Relaxed structures from a DFT study of O on Sb's site at the Sb core of the 90° Shockley partial in AlSb (F-43m)

They can include metastable forms and reference structures, such as a clean host or a free molecule. Learned potentials proposed many of the starting structures, and made any amorphous part.

The defect in the dipole's cell (Al288OSb287, charge +1), relaxed in r2SCAN:
576
Lattice="21.3824 -21.4636 0.0156 23.9224 21.4636 -0.0279 0 0 17.4789" pbc="T T T"
Sb 22.25 -18.327 0.015
Al 24.752 -17.425 0.017
Sb 17.06 -14.74 0.014
Sb 24.642 -14.75 0.011
Al 19.593 -13.846 0.015
Sb 11.909 -11.165 0.006
Sb 19.551 -11.166 0.012
Sb 27.111 -11.153 0.005
Al 22.086 -10.283 0.009
Sb 22.123 -7.603 0.01
Sb 29.636 -7.619 0.002
Al 32.148 -6.759 0.026
Al 9.36 -6.659 0.018
Al 24.651 -6.71 0.006
Sb 32.201 -4.079 0.026
Sb 9.271 -3.982 0.019
Sb 24.781 -4.029 0.006
Al 4.176 -3.104 0.017
Al 19.784 -3.135 0
Al 27.307 -3.119 -0.001
Sb 20.162 -0.472 -0.003
Al 1.231 0.466 0.029
Sb 23.025 3.12 0
Sb 38.581 3.086 0.016
Sb 15.641 3.259 -0.009
Al 41.105 4.045 -0.005
Al 18.13 4.076 0.004
Al 25.548 4.058 -0.003
Sb 18.213 6.731 0.005
Sb 25.673 6.743 -0.009
Sb 33.304 6.665 0.032
Al 20.709 7.61 0.004
Al 28.212 7.619 0.006
Al 35.851 7.588 0
Sb 20.766 10.275 -0.012
Sb 28.242 10.297 0
Al 15.802 11.109 0.002
Al 30.774 11.189 0.011
Sb 23.208 13.856 -0.019
Sb 30.759 13.873 -0.003
Al 18.212 14.655 -0.017
Al 25.709 14.776 -0.013
Sb 25.585 17.449 -0.019
Sb 3.782 -0.441 0.095
Al 8.665 0.438 0.064
Al 33.291 3.959 0.09
Sb 15.721 13.767 0.068
Al 34.723 -3.285 0.221
Al 15.096 0.671 0.319
Sb 35.255 -0.673 0.745
Al 12.733 0.663 1.403
Sb 37.904 -0.678 1.935
Sb 13.316 -3.89 2.019
Al 13.25 -6.594 2.117
Sb 31.342 -0.493 2.129
Al 26.462 0.477 2.108
Sb 11.948 3.174 2.058
Al 7.079 4.084 2.14
Al 14.394 4.148 2.149
Al 9.497 7.635 2.12
Sb 18.483 -18.324 2.194
Al 20.998 -17.414 2.198
Sb 20.87 -14.742 2.194
Sb 28.383 -14.718 2.17
Al 15.739 -13.881 2.197
Al 23.388 -13.854 2.192
Sb 15.714 -11.179 2.189
Sb 23.347 -11.179 2.189
Sb 30.88 -11.176 2.166
Al 33.413 -10.367 2.184
Al 18.267 -10.279 2.196
Al 25.862 -10.283 2.19
Al 10.669 -10.225 2.212
Sb 33.363 -7.718 2.188
Sb 18.319 -7.591 2.202
Sb 25.888 -7.61 2.187
Sb 10.693 -7.513 2.2
Al 20.868 -6.708 2.194
Al 28.401 -6.728 2.182
Sb 5.492 -3.983 2.208
Sb 21.005 -4.026 2.2
Sb 28.498 -4.048 2.18
Al 38.277 -3.323 2.192
Al 31.007 -3.174 2.202
Al 15.962 -3.071 2.159
Al 23.55 -3.121 2.184
Al 8.019 -3.031 2.244
Sb 23.908 -0.451 2.167
Al 19.041 0.436 2.217
Al 42.791 0.471 2.153
Sb 4.616 3.126 2.183
Sb 19.297 3.111 2.189
Sb 26.822 3.15 2.172
Al 37.174 3.901 2.196
Al 21.801 4.022 2.188
Al 29.403 4.012 2.182
Sb 37.114 6.622 2.179
Sb 21.933 6.698 2.188
Sb 29.487 6.701 2.186
Sb 14.468 6.79 2.186
Al 16.98 7.602 2.194
Al 24.434 7.637 2.188
Al 32.045 7.576 2.232
Sb 17.023 10.257 2.211
Sb 24.472 10.314 2.187
Sb 32.063 10.283 2.202
Al 19.517 11.157 2.193
Al 26.989 11.209 2.188
Sb 19.452 13.82 2.192
Sb 26.978 13.889 2.181
Al 21.941 14.726 2.181
Al 29.501 14.8 2.187
Sb 21.815 17.401 2.168
Al 24.295 18.338 2.165
Sb 23.93 21.007 2.172
Al 35.86 -6.874 2.302
Sb 16.548 -0.452 2.255
Al 5.108 0.471 2.253
Sb 34.523 3.047 2.326
Sb 35.811 -4.22 2.429
Sb 7.709 -0.358 2.414
Al 33.791 0.462 2.659
Sb 12.772 -0.404 3.935
Al 38.91 0.451 4.236
Sb 14.489 -7.519 4.341
Al 12.161 -3 4.264
Sb 27.59 -0.455 4.324
Sb 41.497 -0.475 4.279
Al 30.094 0.469 4.26
Sb 15.557 3.108 4.314
Al 41.1 4.035 4.34
Al 10.751 4.122 4.269
Sb 10.742 6.779 4.295
Sb 22.259 -18.323 4.38
Al 24.762 -17.423 4.383
Sb 17.057 -14.751 4.373
Sb 24.637 -14.754 4.376
Al 19.592 -13.855 4.375
Al 27.141 -13.864 4.37
Sb 11.912 -11.178 4.405
Sb 19.553 -11.177 4.372
Sb 27.099 -11.198 4.367
Al 22.087 -10.29 4.371
Al 29.609 -10.331 4.35
Al 14.452 -10.228 4.373
Sb 29.589 -7.676 4.364
Sb 22.128 -7.613 4.37
Al 32.11 -6.898 4.369
Al 17.058 -6.661 4.385
Al 24.651 -6.712 4.367
Al 9.441 -6.535 4.391
Sb 32.098 -4.26 4.36
Sb 39.5 -4.118 4.412
Sb 17.159 -3.972 4.394
Sb 24.777 -4.035 4.362
Sb 9.478 -3.804 4.393
Al 4.147 -3.117 4.38
Al 19.752 -3.114 4.381
Al 27.298 -3.131 4.358
Sb 3.778 -0.448 4.375
Al 15.272 0.421 4.411
Al 22.706 0.446 4.388
Al 1.254 0.475 4.353
Sb 23.041 3.118 4.367
Sb 30.652 3.108 4.397
Sb 38.557 3.112 4.359
Sb 8.254 3.264 4.358
Al 18.057 4.002 4.364
Al 25.564 4.054 4.363
Sb 18.18 6.676 4.379
Sb 25.689 6.745 4.378
Sb 33.3 6.652 4.449
Al 13.238 7.642 4.37
Al 20.68 7.577 4.368
Al 28.227 7.633 4.369
Al 35.852 7.574 4.376
Sb 20.752 10.248 4.392
Sb 13.277 10.29 4.387
Sb 28.269 10.32 4.372
Al 15.811 11.1 4.433
Al 30.804 11.235 4.384
Sb 23.197 13.841 4.379
Sb 30.826 13.94 4.367
Al 18.214 14.675 4.397
Al 25.696 14.763 4.367
Sb 25.565 17.434 4.352
Al 20.564 18.315 4.355
Sb 20.149 -0.452 4.453
Al 33.279 3.944 4.515
Al 23.242 11.17 4.467
Sb 15.741 13.748 4.454
Al 34.52 -3.309 4.603
Al 8.829 0.673 4.698
Sb 34.011 -0.685 5.141
Al 11.188 0.655 5.784
Sb 31.352 -0.672 6.307
Sb 11.924 3.169 6.436
Sb 15.75 -11.15 6.547
Sb 30.858 -11.181 6.539
Al 25.853 -10.296 6.549
Al 13.24 -6.601 6.548
Sb 21.018 -4.037 6.549
Sb 13.3 -3.893 6.54
Al 30.961 -3.306 6.534
Sb 37.901 -0.512 6.472
Al 26.454 0.464 6.536
Al 42.775 0.474 6.461
Sb 26.82 3.131 6.538
Al 14.417 4.041 6.511
Al 21.787 3.997 6.543
Sb 14.462 6.711 6.536
Al 9.497 7.623 6.495
Al 29.475 14.773 6.542
Al 24.294 18.362 6.527
Sb 23.951 21.033 6.508
Sb 18.46 -18.323 6.556
Al 20.984 -17.423 6.562
Sb 20.86 -14.749 6.563
Sb 28.376 -14.714 6.572
Al 23.381 -13.863 6.562
Al 15.788 -13.838 6.56
Sb 23.337 -11.188 6.559
Al 18.295 -10.271 6.557
Al 33.371 -10.333 6.571
Al 10.629 -10.234 6.595
Sb 33.348 -7.682 6.582
Sb 18.339 -7.592 6.551
Sb 25.868 -7.627 6.554
Sb 10.682 -7.524 6.574
Al 35.855 -6.853 6.64
Al 28.382 -6.766 6.551
Al 20.883 -6.713 6.555
Sb 28.447 -4.099 6.55
Sb 5.463 -4.016 6.556
Al 38.227 -3.195 6.566
Al 7.977 -3.057 6.556
Al 23.563 -3.135 6.55
Al 15.915 -3.041 6.602
Sb 23.934 -0.471 6.557
Al 18.825 0.439 6.621
Al 4.895 0.462 6.601
Sb 4.608 3.137 6.558
Sb 19.269 3.1 6.554
Al 29.373 4.048 6.563
Al 37.272 4.021 6.579
Al 7.081 4.089 6.571
Sb 21.921 6.68 6.552
Sb 29.466 6.736 6.575
Sb 37.179 6.706 6.555
Al 16.966 7.584 6.567
Al 24.407 7.641 6.554
Al 32.02 7.61 6.607
Sb 17.085 10.245 6.628
Sb 31.988 10.306 6.619
Al 19.623 11.128 6.641
Al 26.983 11.18 6.562
Sb 19.47 13.787 6.578
Sb 26.957 13.866 6.555
Al 21.949 14.712 6.573
Sb 21.823 17.402 6.552
Sb 35.814 -4.2 6.718
Sb 7.38 -0.437 6.653
Sb 34.733 3.089 6.701
Sb 16.215 -0.369 6.77
Sb 24.471 10.316 6.781
Al 35.47 0.502 7.023
Sb 11.149 -0.433 8.297
Al 11.781 -3.034 8.626
Al 30.357 0.452 8.612
Al 39.149 0.453 8.603
Al 10.759 4.104 8.632
Sb 22.248 -18.324 8.749
Sb 17.063 -14.739 8.75
Sb 24.64 -14.749 8.748
Al 27.132 -13.815 8.742
Sb 19.556 -11.167 8.748
Sb 27.105 -11.152 8.74
Al 14.473 -10.262 8.737
Al 22.09 -10.283 8.745
Al 29.622 -10.286 8.723
Sb 14.523 -7.571 8.708
Sb 22.125 -7.604 8.747
Sb 29.632 -7.617 8.738
Al 17.083 -6.698 8.74
Al 24.652 -6.712 8.742
Sb 39.483 -4.128 8.725
Sb 17.214 -4.022 8.735
Sb 24.782 -4.031 8.741
Al 19.783 -3.144 8.739
Al 27.309 -3.127 8.733
Sb 20.158 -0.483 8.734
Sb 27.765 -0.463 8.658
Sb 41.655 -0.455 8.682
Al 22.685 0.422 8.719
Sb 8.314 3.122 8.725
Sb 23.02 3.089 8.727
Sb 30.693 3.113 8.71
Sb 15.647 3.267 8.732
Al 25.559 3.965 8.731
Al 41.107 4.046 8.73
Al 18.138 4.086 8.738
Sb 25.712 6.669 8.685
Sb 10.729 6.758 8.678
Al 13.236 7.601 8.716
Al 20.728 7.638 8.725
Al 35.858 7.583 8.742
Sb 13.248 10.253 8.724
Sb 30.735 13.862 8.741
Al 18.197 14.675 8.741
Al 25.699 14.83 8.726
Sb 25.582 17.489 8.715
Al 20.546 18.33 8.715
Al 24.751 -17.424 8.753
Al 19.597 -13.847 8.752
Sb 11.924 -11.172 8.765
Al 32.144 -6.757 8.76
Al 9.347 -6.671 8.761
Sb 32.199 -4.078 8.761
Sb 9.259 -3.992 8.759
Al 4.179 -3.096 8.753
Sb 3.785 -0.434 8.834
Al 8.66 0.431 8.806
Al 1.232 0.47 8.762
Sb 38.581 3.093 8.752
Al 33.3 3.951 8.832
Sb 18.23 6.748 8.754
Sb 33.313 6.655 8.776
Al 28.221 7.639 8.775
Al 15.755 11.119 8.768
Al 30.65 11.183 8.819
Sb 15.708 13.778 8.816
Sb 23.227 13.861 8.795
Sb 20.964 10.299 8.877
Sb 28.032 10.318 8.869
Al 34.719 -3.281 8.955
Al 15.098 0.676 9.055
Al 23.529 11.23 9.255
Sb 35.25 -0.669 9.476
Al 12.732 0.664 10.14
Sb 37.896 -0.662 10.674
Sb 13.308 -3.897 10.758
Al 26.47 0.436 10.847
Sb 11.95 3.175 10.797
Sb 18.483 -18.311 10.934
Al 21.001 -17.412 10.937
Sb 20.872 -14.74 10.933
Sb 28.377 -14.719 10.909
Al 15.747 -13.884 10.937
Al 23.389 -13.852 10.932
Sb 15.731 -11.183 10.929
Sb 23.348 -11.178 10.928
Sb 30.852 -11.176 10.906
Al 33.375 -10.361 10.922
Al 18.28 -10.282 10.936
Al 25.862 -10.281 10.929
Sb 33.349 -7.713 10.927
Sb 18.323 -7.593 10.941
Sb 25.887 -7.609 10.927
Sb 10.686 -7.52 10.939
Al 20.871 -6.713 10.933
Al 28.4 -6.729 10.921
Al 13.246 -6.601 10.857
Sb 5.465 -4.009 10.948
Sb 21.006 -4.032 10.939
Sb 28.496 -4.05 10.92
Al 38.264 -3.304 10.932
Al 31.007 -3.182 10.942
Al 15.955 -3.079 10.899
Al 23.552 -3.133 10.923
Sb 23.908 -0.465 10.906
Sb 31.343 -0.503 10.87
Al 42.788 0.488 10.893
Sb 4.612 3.131 10.922
Sb 19.268 3.085 10.928
Sb 26.842 3.103 10.912
Al 21.783 3.923 10.927
Al 37.179 3.9 10.936
Al 29.417 3.991 10.921
Al 7.075 4.084 10.879
Al 14.395 4.15 10.889
Sb 21.846 6.616 10.927
Sb 37.122 6.619 10.919
Sb 29.497 6.683 10.925
Sb 14.469 6.792 10.925
Al 24.423 6.974 10.93
Al 9.488 7.635 10.859
Al 16.978 7.613 10.933
Sb 32.032 10.272 10.94
O 24.483 11.006 10.924
Al 19.502 11.155 10.932
Al 26.4 11.252 10.925
Sb 19.454 13.829 10.931
Sb 26.907 13.893 10.919
Al 21.924 14.805 10.92
Al 29.47 14.763 10.926
Sb 21.799 17.462 10.908
Al 24.29 18.366 10.903
Sb 23.929 21.03 10.912
Al 10.652 -10.229 10.951
Al 35.842 -6.861 11.042
Al 8 -3.052 10.983
Sb 16.536 -0.46 10.993
Al 19.031 0.409 10.956
Al 5.107 0.478 10.992
Al 32.051 7.567 10.972
Sb 17.007 10.266 10.951
Sb 34.53 3.038 11.067
Sb 35.8 -4.208 11.169
Sb 7.698 -0.374 11.153
Al 33.791 0.456 11.4
Al 23.521 11.217 12.592
Sb 12.771 -0.405 12.671
Al 12.155 -3.003 13.002
Sb 41.489 -0.449 13.02
Al 30.095 0.457 13
Al 38.901 0.461 12.979
Al 10.746 4.12 13.006
Sb 10.735 6.777 13.032
Sb 20.951 10.274 12.982
Sb 28.058 10.34 12.98
Sb 23.216 13.848 13.044
Sb 22.257 -18.319 13.124
Al 24.761 -17.422 13.126
Sb 24.635 -14.753 13.118
Sb 17.061 -14.75 13.117
Al 19.595 -13.856 13.117
Al 27.138 -13.863 13.111
Sb 11.925 -11.183 13.123
Sb 19.559 -11.178 13.115
Sb 27.092 -11.197 13.111
Al 22.092 -10.291 13.114
Al 29.599 -10.329 13.098
Al 14.462 -10.23 13.103
Sb 29.584 -7.674 13.108
Sb 22.129 -7.614 13.112
Sb 14.491 -7.522 13.078
Al 32.105 -6.897 13.115
Al 17.059 -6.664 13.123
Al 24.652 -6.713 13.11
Al 9.429 -6.546 13.126
Sb 32.095 -4.26 13.105
Sb 39.49 -4.101 13.145
Sb 17.158 -3.976 13.132
Sb 24.778 -4.037 13.107
Sb 9.467 -3.814 13.131
Al 4.151 -3.107 13.124
Al 19.751 -3.123 13.121
Al 27.3 -3.139 13.104
Sb 27.591 -0.464 13.075
Sb 3.781 -0.44 13.115
Al 22.703 0.418 13.132
Al 1.255 0.479 13.099
Sb 15.563 3.114 13.052
Sb 23.034 3.088 13.118
Sb 30.66 3.093 13.135
Sb 38.557 3.12 13.103
Sb 8.25 3.258 13.095
Al 18.064 4.011 13.109
Al 25.575 3.96 13.107
Al 41.102 4.037 13.085
Sb 18.197 6.693 13.109
Al 13.23 7.643 13.106
Al 20.699 7.607 13.126
Al 35.859 7.569 13.113
Al 28.236 7.652 13.079
Sb 13.241 10.291 13.115
Al 15.763 11.109 13.145
Al 30.681 11.229 13.054
Sb 30.802 13.928 13.101
Al 18.199 14.694 13.118
Al 25.686 14.819 13.107
Sb 25.562 17.477 13.096
Al 20.547 18.35 13.094
Sb 20.145 -0.462 13.194
Al 15.271 0.423 13.152
Sb 33.308 6.643 13.185
Sb 25.728 6.67 13.164
Sb 15.728 13.757 13.185
Al 34.516 -3.307 13.348
Al 33.287 3.936 13.253
Al 8.825 0.666 13.435
Sb 34.011 -0.684 13.886
Al 11.186 0.656 14.519
Sb 31.352 -0.672 15.054
Sb 24.473 10.315 15.063
Sb 37.901 -0.512 15.214
Al 42.774 0.474 15.21
Sb 11.922 3.169 15.172
Al 14.415 4.04 15.249
Al 9.497 7.623 15.235
Al 19.621 11.126 15.215
Sb 18.46 -18.323 15.303
Al 20.984 -17.424 15.308
Sb 20.86 -14.749 15.307
Sb 28.376 -14.714 15.311
Al 23.381 -13.863 15.305
Al 15.788 -13.838 15.301
Sb 15.749 -11.15 15.284
Sb 23.337 -11.188 15.304
Sb 30.857 -11.181 15.282
Al 18.295 -10.271 15.297
Al 25.853 -10.296 15.296
Al 33.37 -10.333 15.317
Al 10.629 -10.233 15.288
Sb 33.348 -7.682 15.325
Sb 18.339 -7.592 15.291
Sb 25.867 -7.626 15.298
Sb 10.682 -7.523 15.305
Al 28.382 -6.765 15.297
Al 20.883 -6.713 15.296
Al 13.239 -6.6 15.281
Sb 28.447 -4.098 15.299
Sb 5.463 -4.017 15.297
Sb 21.018 -4.037 15.291
Sb 13.3 -3.892 15.276
Al 30.961 -3.305 15.28
Al 38.227 -3.195 15.308
Al 7.977 -3.057 15.299
Al 23.563 -3.135 15.295
Al 15.915 -3.042 15.339
Sb 23.933 -0.47 15.309
Al 4.895 0.463 15.345
Al 26.453 0.464 15.284
Sb 4.608 3.138 15.299
Sb 19.269 3.1 15.295
Sb 26.82 3.131 15.312
Al 21.787 3.998 15.292
Al 29.373 4.048 15.284
Al 37.272 4.021 15.324
Al 7.081 4.089 15.308
Sb 14.461 6.71 15.267
Sb 21.92 6.68 15.295
Sb 29.466 6.736 15.286
Sb 37.179 6.706 15.298
Al 16.966 7.583 15.295
Al 24.407 7.64 15.287
Al 32.019 7.611 15.33
Sb 17.084 10.244 15.282
Sb 31.988 10.308 15.26
Al 26.984 11.18 15.281
Sb 19.469 13.786 15.274
Sb 26.957 13.866 15.274
Al 21.949 14.711 15.264
Al 29.475 14.773 15.286
Sb 21.823 17.401 15.257
Al 24.294 18.362 15.284
Sb 23.951 21.033 15.253
Al 35.855 -6.854 15.38
Sb 7.38 -0.437 15.396
Al 18.824 0.439 15.361
Sb 34.733 3.088 15.445
Sb 35.814 -4.201 15.461
Sb 16.214 -0.37 15.51
Al 35.471 0.5 15.77
Sb 11.153 -0.428 17.033
Al 39.156 0.442 17.345
Sb 14.521 -7.568 17.444
Al 11.79 -3.026 17.364
Sb 27.762 -0.453 17.409
Sb 41.661 -0.483 17.423
Al 30.352 0.465 17.352
Sb 30.684 3.128 17.448
Al 10.762 4.106 17.37
Sb 10.735 6.761 17.415
Al 23.257 11.186 17.381
Al 27.134 -13.817 17.483
Al 14.462 -10.26 17.468
Al 29.63 -10.288 17.47
Al 17.081 -6.695 17.478
Sb 39.492 -4.146 17.458
Sb 17.216 -4.018 17.473
Al 22.687 0.45 17.464
Sb 8.317 3.127 17.461
Al 13.244 7.601 17.452
Sb 13.282 10.253 17.452
Al 20.563 18.293 17.453
